{"compound": "SnCdS2", "space_group": "P3m1", "method": "LDA", "minimum optical phonon frequency ω_min at the Γ point (imaginary modes negative) [cm^-1]": 50.90}
{"compound": "In3GaAlSb5", "space_group": "Cm", "method": "PET-OMat-S+D3(BJ) (machine-learned potential)", "minimum optical phonon frequency ω_min at the Γ point (imaginary modes negative) [cm^-1]": 31.10}
{"compound": "ScGaAl2N4", "space_group": "P3m1", "method": "LDA", "minimum optical phonon frequency ω_min at the Γ point (imaginary modes negative) [cm^-1]": 113.4}
{"compound": "PtGeS", "space_group": "Pca21", "method": "r2SCAN", "minimum optical phonon frequency ω_min at the Γ point (imaginary modes negative) [cm^-1]": 109.9, "lattice thermal conductivity (κ_xx + κ_yy + κ_zz)/3 at 300 K [W m⁻¹ K⁻¹]": 22.16, "κ_l,avg (300 K, no isotope scattering) [W m⁻¹ K⁻¹]": 22.98}